First-principles data

With DFT (r2SCAN), we obtain for the Ru₂CoAl₃ (101̄0) surface (P3̄m1, No. 164) (film 10.8 angstroms in thickness) an average DOS within approximately ±0.2 eV of the Fermi level of 0.683 states/eV per atom.
Calculations on La3Ga6SiGe5 (R3) with PET-OMat-S (machine-learned potential) yield a shear modulus (VRH average) of 33.79 GPa, a VRH Young's modulus of 85.45 GPa, a maximum zone-centre vibrational frequency of the computational cell of 271.0 cm⁻¹, a mixing enthalpy with respect to P3̄m1 LaGa₂Ge₂ and P3̄m1 LaGa₂Si₂ of -0.806 meV per atom, an isotropic Poisson ratio (VRH) of 0.264 and an isotropic aggregate V_P of 4.240 km/s.
Calculations on V_Cd (q = 0) (site 2 of 5) in MgCd₅STe₅ (P3m1, No. 156) (36-atom supercell, referenced to the pure elements) with hybrid DFT (HSE06) (remark: doubtful: it includes the strain energy of another functional's geometry) yield a defect formation energy of 3.3 eV.
Calculations on the (11-20) surface of HfZrB4 (P6/mmm) (7.9 Å film) with WC (remark: doubtful: it includes the strain energy of another functional's geometry) yield a surface energy per unit area of 3.8 J m-2.
Calculations on a slab model of the (101̄0) surface of SrPt₂CuSi₂ (thickness: approx. 11 Å, indexing: ordered cell, substitution: Pd for outermost Pt) with DFT-PBEsol yield a mean nearest-neighbour (NN) spacing of 2.533 angstrom, a thickness excluding van der Waals radii of 9.449 angstrom and a substituent–host nearest-neighbor distance in the film of 2.279 angstrom.
With DFT (r2SCAN), we obtain for Al_Mn (q = 0) in Mn₂Cr₃AlS₈ (R3̄m, No. 166) (periodic cell with 28 atoms) a M_tot per cell of 3.996 μB and a largest local magnetic moment (spin contribution) of 4.272 μB.
Calculations on the HfZrBi (110) surface (I4mm, No. 107) (film 7.9 angstroms in thickness) with DFT (r2SCAN) yield a surface energy per unit area of 1.3 J m-2.
Calculations on Lu₆PS₄ (Cmcm, No. 63) with DFT-PBEsol yield a formation energy from the elements of -1.7 eV per atom.
Experiment gives VPt3 (phase not stated) an ordered moment of 1 μB (for V, 1.7 K, atomically ordered). With AM05, we obtain for VPt₃ (P6₃/mmc, No. 194) an average DOS within approximately ±0.2 eV of the Fermi level of 1.138 states/eV per atom, a spin polarization near E_F of 14.36 % and a largest local magnetic moment (spin contribution) of 0.528 μB.
Calculations on a neutral Te-on-Se antisite in K2PbSeTe (P21/m) (40-atom cell, from the pure elements) with optB86b-vdW (remark: doubtful: it includes the strain energy of another functional's geometry) yield a defect formation energy of 0.5 eV.
Calculations on CuAlSSe (Cc, No. 9) with DFT (LDA) yield a calculated smallest direct gap of 1.252 eV.
With r²SCAN+rVV10, we obtain for the MnP-type nickel germanide (010) surface (film 6.9 angstroms in thickness) (remark: doubtful: it includes the strain energy of another functional's geometry) a surface energy per unit area of 1.9 J m-2.
Calculations on Sc₃GeS₂ (Immm, No. 71) with DFT-PBEsol yield a volume per atom of 18 A^3/atom.
With r²SCAN+D3(BJ), we obtain for Zn₃As₂O₈ (P1̄, No. 2) a hole effective mass (harmonic mean over directions) of 1.679 m_0 and a maximum zone-centre vibrational frequency of the computational cell of 865.1 cm⁻¹.
Calculations on the (100) surface of Sr2MnTeO6 (I4/m) (8.4 Å film) with DFT-PBEsol (remark: not the ground state) yield a surface energy per unit area of 0.4 J m-2.
With SOGGA, we obtain for the (010) surface of NiPS (P21/c) (10.9 Å film) (remark: doubtful: it includes the strain energy of another functional's geometry) a surface energy per unit area of 0.7 J m-2.
Calculations on Ti substituting for Np in NpN (Fm-3m) (1 in 16) with DFT (r2SCAN) (remark: doubtful) yield a substitution energy E_sub of 0.2 eV.
With DFT (r2SCAN), we obtain for Pb_Sb in Sc₄CuC₂Sb (P6̄m2, No. 187) (on 1 of 4 sublattice sites) a cell parameter a of 3.399 angstrom, a c lattice constant of 13.60 angstrom and a ΔV/V (per-atom volumes) of 0.767 %.
With DFT-PBEsol, we obtain for the Ta₄CoP (101) surface (P4/mcc, No. 124) (film 7.7 angstroms in thickness) a surface energy per unit area of 2.8 J m-2.
Calculations on the MgGaNO (100) surface (Pca2₁, No. 29) (film 11.2 angstroms in thickness) with DFT-PBEsol yield a surface energy per unit area of 1.6 J m-2.
With HSE06+D3(BJ), we obtain for YTa₇Se₄ (C2/m, No. 12) (closely spaced dopants) (remark: doubtful: it includes the strain energy of another functional's geometry) a pairwise interaction energy ΔE_int (positive = repulsive) of -0.208 eV.
Calculations on Liᵢ (q = 0) in Hf₂Pt₂InSb (Fdd2, No. 43) (24-atom supercell, referenced to the pure elements) with DFT-PBEsol yield a defect formation energy of 0.4 eV.
With DFT-PBEsol, we obtain for V_P (q = 0) in In₂Al₂N₃P (Pm, No. 6) (32-atom supercell, referenced to the pure elements) a defect formation energy of -1.0 eV.
With r²SCAN+D3(BJ), we obtain for Sn_Te (site 1 of 3) in monoclinic tantalum ditelluride (C2/m, No. 12) (8.33% Sn doping) a cell parameter a of 14.67 angstrom, a lattice parameter b of 3.636 angstrom, a c lattice constant of 9.366 angstrom, a doped-site bond distance d_avg, averaged over the 3 nearest neighbours of 2.881 angstrom and a ΔV/V (per-atom volumes) of -2.179 %.